Computed values

formula  space group  system  expt.  functional  theoretical energy band gap [eV]
HfTiO4  P21/c  -1% uniaxial strain along [100]  HfTiO4 (orthorhombic, Pbcn): optical gap 3.42 eV (film, annealed, indirect allowed transition, XPS Hf:Ti 0.38:0.62, optical absorption)  optB88-vdW  2.2
tetragonal CoF₂  No. 136  (001)-plane biaxial strain: -3.6%, cell clamped out of plane  -  PBE+U  3.7
monoclinic HfSnGe₂O₈  No. 10  -  -  PBEsol  1.4
RuIr  P4/mmm  +1.5% shear strain between [001] and [110]  -  r²SCAN  0.0